DFT results

1. hydroxylated α-cristobalite SiO$_{2}$(101) (single silanols, 4.9 OH/nm²), C atom (in C12H21O5Ti; bonded to O and 3 C; one of 2 alike) of the adsorbed product of the step O-Ti(C5Me5)(OMe)2* + O3 → O-Ti(OMe)2(C5Me5O3)* (earlier: Ti(C5Me5)(OMe)3 binds at O-H and loses OMe as MeOH), coverage 0.61 per nm²: r2SCAN on r2SCAN+rVV10 geometries (remark: the product may have lower forms) ground-state q$_{Bader}$(C) 0.42 e, Bader charge on core-ionised C, counting the hole's positive charge -0.55 e, ΔN$_{Bader}$ of the adsorbate (core-hole state minus ground state, overestimates charge transfer) 0.09, initial-state ΔBE(C 1s) range across like atoms (max − min) 0.10 eV
2. surface-hydroxylated m-HfO$_{2}$($\bar{1}$11) (2.3 OH_t and 2.3 OH_br per nm²), C atom (in C8H10O2Ru; bonded to 3 H and C; one of 2 alike) of the adsorbed product of the step Ru(dmbd)(CO)3 → Ru(dmbd)(CO)2* + CO (dmbd = 2,3-dimethylbutadiene), coverage 0.76 per nm²: r2SCAN on r2SCAN+rVV10 geometries (remark: the product may have lower forms) ground-state q$_{Bader}$(C) 0.00 e, Bader charge on core-ionised C, counting the hole's positive charge -1.13 e, ΔN$_{Bader}$ of the adsorbate (core-hole state minus ground state, overestimates charge transfer) 0.08, initial-state ΔBE(C 1s) range across like atoms (max − min) 0.13 eV